Simulation summary

wurtzite ZnO(0001) sandwiched between short-circuited N-terminated WN(0001) electrodes, 8 cation layers thick, NiAs-type WN strained to match the film, abrupt interfaces, single domain by r2SCAN+rVV10 (remark: not checked against measurements; an electrode reconstructed; a band edge is near the Fermi level in r2SCAN+rVV10, so carriers may spill into the film) → out-of-plane polarization at the film center normalized to the bulk value 101 %
MFM capacitor at V = 0 (film: Pca21 Hf0.5Zr0.5O2 (111), both electrodes: Ru (0001)), 6 cation planes thick, ordered alloy, hcp Ru strained to fit the film, abrupt single-domain model, polarization counted from cubic fluorite, with V in place of all the outermost cations and 1/2 O added for each outermost cation at its top interface, polarized toward the top interface by r2SCAN+rVV10 (remark: not checked against measurements; the film became distorted at an interface) → out-of-plane polarization at the film center normalized to the bulk value 130 %
short-circuited Cu(111)/wurtzite Zn0.67Mg0.33O(0001)/Cu(111) capacitor, thickness 8 cation planes, cation-ordered alloy (zigzag chains of the less abundant cation), fcc-Cu strained in plane to the ferroelectric, atomically sharp interfaces, monodomain by r2SCAN+rVV10 (remark: not checked against measurements; a band edge is near the Fermi level in r2SCAN+rVV10, so carriers may spill into the film) → out-of-plane polarization at the film center normalized to the bulk value 101 %
short-circuited Pt(111)/wurtzite AlN(0001)/Pt(111) capacitor, 8 cation planes thick, fcc Pt strained to fit the film, abrupt single-domain model, with 1/3 N removed for each outermost cation at its top interface, polarized toward the top interface by r2SCAN+rVV10 (remark: not checked against measurements; an electrode reconstructed) → out-of-plane polarization at the film center normalized to the bulk value 96 %